{"compound": "rhombohedral S6 Sn1 Ti1 Zr1", "space_group": "R3", "method": "rev-vdW-DF2", "average volume per atom [Å³/atom]": 21.6}
{"compound": "rhombohedral Mo2 V3", "space_group": "R-3m", "system": "+3% uniaxial strain along [11-20]", "method": "OFR2", "density of states within about 0.2 eV of the Fermi energy [states/eV per atom]": 0.979}
{"compound": "hexagonal Al3 Hf3 Pd2", "space_group": "P-62m", "system": "-1% uniaxial strain along [1-100]", "method": "r2SCAN meta-GGA", "average volume per atom [Å³/atom]": 18.2}
{"compound": "YCuSe2", "space_group": "C2/m", "method": "DFT (PBEsol)", "harmonic mean of the directional hole effective masses [m_e]": 0.340, "VRH shear modulus G [GPa]": 28.30, "Hill-averaged Young's modulus [GPa]": 72.97, "Voigt-Reuss-Hill Poisson ratio ν_VRH": 0.289, "longitudinal wave speed c_L in a polycrystal [km/s]": 4.049}
{"compound": "tetragonal Cd1 K1 O2 Rb1", "space_group": "I4mm", "system": "+3% biaxial strain in the (001) plane", "method": "DFT (PBEsol)", "photon energy at which the absorption coefficient reaches 10 μm⁻¹ [eV]": 2.965, "589 nm reflectivity [%]": 13.12, "refractive index at 589 nm": 2.136, "extinction coefficient k at 589 nm": 0.008, "refractive index at 193 nm": 1.475, "extinction coefficient k at 193 nm": 0.697}
{"compound": "rhombohedral Rb1 Sc1 Te2", "space_group": "R-3m", "method": "AM05", "E_f [eV/atom]": -1.21}
{"compound": "orthorhombic S2 Ta1", "space_group": "Fmm2", "method": "DFT-LDA", "density of states within about 0.2 eV of the Fermi energy [states/eV per atom]": 0.784, "average band velocity magnitude at E_F [10⁵ m/s]": 2.617}
{"compound": "AuRhO2", "space_group": "P63/mmc", "method": "r2SCAN meta-GGA", "lattice constant a [Å]": 3.099, "ρ_calc [g/cm3]": 10.81, "nearest-neighbor distance averaged over all atoms [Å]": 2.053}
{"compound": "tetragonal F1 Nb1 O3 Tl2", "space_group": "I4mm", "method": "DFT (PBEsol)", "average volume per atom [Å³/atom]": 16.5}
{"compound": "tetragonal Ag2 Au2 Cu1", "space_group": "I4mm", "system": "on the lattice of Ag2CuIn2", "method": "r2SCAN meta-GGA", "nearest-neighbor distance averaged over all atoms [Å]": 2.840, "mean radius of the first coordination shell around the gold site [Å]": 3.026}
{"compound": "tetragonal Co1 Li4 Y5", "space_group": "P4/mmm", "method": "PET-OMat-S (machine-learned potential)", "bulk modulus [GPa]": 36}
{"compound": "anti-ThCr2Si2-type Gd2BiO2", "system": "-1% biaxial strain in the (001) plane", "method": "DFT (PBEsol)", "out-of-plane strain normal to (001) [%]": 0.699}
{"compound": "triclinic C23H12F3NO6Se4", "space_group": "P-1", "method": "HSE06+D3(BJ)", "theoretical band gap [eV]": 1.81}
{"compound": "chalcopyrite CuGaTe2", "space_group": "I-42d", "system": "-1.5% uniaxial strain along [100]", "method": "HSE06 hybrid DFT", "average volume per atom [Å³/atom]": 27.5}
{"compound": "tetragonal Al2 Ni5 Pd1", "space_group": "I4/mmm", "method": "PET-OMat-S (machine-learned potential)", "E_f [eV/atom]": -0.43}
{"compound": "orthorhombic Mg1 N1 Sc3", "space_group": "Cmmm", "method": "DFT (PBEsol)", "remark": "doubtful: the average over energy may be far from the value at the Fermi level itself, and can even change the other way", "density of states within about 0.2 eV of the Fermi energy [states/eV per atom]": 0.898}
{"compound": "monoclinic Ag8 Hf1 Zr1", "space_group": "C2/m", "system": "+1.2% uniaxial strain along [100]", "method": "r2SCAN meta-GGA", "longest Zr bond length in the first coordination shell [Å]": 2.990, "mean transverse normal strain [%]": -0.450}
{"compound": "orthorhombic Bi1 P3 Y4", "space_group": "Cmmm", "method": "DFT (PBEsol)", "density of states within about 0.2 eV of the Fermi energy [states/eV per atom]": 0.136}
{"compound": "cubic Cs2 F6 Ga1 K1", "space_group": "Fm-3m", "system": "+3% uniaxial strain along [001], other dimensions held", "method": "r2SCAN meta-GGA", "E(ε) − E(0) [meV atom⁻¹]": 2.488, "uniaxial stress (+ tensile, − compressive) [GPa]": 1.961}
{"compound": "trigonal Cu1 F6 Pb1", "space_group": "P-3", "method": "WC", "remark": "doubtful: it includes the strain energy of another functional's geometry", "E_f [eV/atom]": -1.68}
{"compound": "triclinic Pt1 Se3 Sn1", "space_group": "P1", "system": "P1 order", "method": "r2SCAN+rVV10", "energy difference ΔE with respect to the C2/m ordered configuration [meV atom⁻¹]": 121.1}
{"compound": "orthorhombic Al5 Nb1 Ni1 Ta1", "space_group": "Pmm2", "method": "MACE-MPA-0 (machine-learned potential)", "E_f [eV/atom]": -0.35}
{"compound": "Al5NPAs3", "space_group": "R3m", "system": "at 3 GPa", "method": "DFT (PBEsol)", "average volume per atom [Å³/atom]": 19.1}
{"compound": "orthorhombic Cd2 Se1 Te1", "space_group": "Pmmn", "method": "OFR2", "density of states within about 0.2 eV of the Fermi energy [states/eV per atom]": 0.271}